PBEsol on r²SCAN geometries gives interstitial Mg in amorphous Na2Si2O5 (energetically preferred site of each cell, arithmetic mean over cells) (remark: not checked against measurements; a learned potential made the glass; a charge between them is left out, as it didn't stay on the guest) a (0/+2) defect level above the top of the valence band of 3.15 eV.

DFT-r2SCAN gives Al on Si's site next to Au on Si's site in diamond cubic Si in Fd-3m (in its lowest form at each charge) (remark: the spin is unsure) an acceptor ionization energy (-1/0) of 0.44 eV, a d(E_T − E_V)/dp, 0/-1 level of -4 meV/GPa and a pressure coefficient of the depth of the (0/-1) charge transition level below the conduction band edge of -14 meV/GPa.